Calculated properties

Sc$_{2}$Hf$_{3}$N$_{4}$ [C2/m] by r2SCAN meta-GGA => density 9.82 g/cm³, energy above competing phases 77 meV/atom, cohesive energy 7.00 eV/atom, states at Fermi level 0.33 per eV per atom